Simulation summary

crystal  symmetry  functional  hole mass (at 6° from [011]) [m_e]  hole mass (at 20° from [01−1]) [m_e]
AcNiPuS4  P-1  r²SCAN  0.57  0.88